DFT results

[r2SCAN meta-GGA] Ba2Au6InAl [C2/m]: width of hyperbolic range = 0.00 eV, mean interband ε2 from 800 to 2500 nm = 38
[r2SCAN meta-GGA] YAu₈In₂ [#12]: width of hyperbolic range = 0.00 eV, mean interband ε2 from 800 to 2500 nm = 48
[r2SCAN meta-GGA] Fe₅Co [#65]: width of hyperbolic range = 0.00 eV, mean interband ε2 from 800 to 2500 nm = 20
[r2SCAN meta-GGA] Hf₆NiP₂ [#189]: width of hyperbolic range = 0.00 eV, mean interband ε2 from 800 to 2500 nm = 28
[r2SCAN meta-GGA] Ca4YZn5 [P4/mmm]: width of hyperbolic range = 0.00 eV, mean interband ε2 from 800 to 2500 nm = 18
[r2SCAN+rVV10] Sr₃Sb₂O [#63]: width of hyperbolic range = 2.14 eV, mean interband ε2 from 800 to 2500 nm = 1.7
[r2SCAN meta-GGA] Ta₂NbAlB₈ [#191]: width of hyperbolic range = 0.00 eV, mean interband ε2 from 800 to 2500 nm = 39
[r2SCAN meta-GGA] La₂ZrAg [#123]: width of hyperbolic range = 0.00 eV, mean interband ε2 from 800 to 2500 nm = 49
[r2SCAN+rVV10] CaSnBi [#63]: width of hyperbolic range = 0.00 eV, mean interband ε2 from 800 to 2500 nm = 35
[r2SCAN meta-GGA] FeNi [#194]: width of hyperbolic range = 0.00 eV, mean interband ε2 from 800 to 2500 nm = 32
[r2SCAN meta-GGA] Pt₅Zn₂Ge [#55]: width of hyperbolic range = 0.00 eV, mean interband ε2 from 800 to 2500 nm = 50
[r2SCAN meta-GGA] RbMg4Tl5 [P4/mmm]: width of hyperbolic range = 0.00 eV, mean interband ε2 from 800 to 2500 nm = 55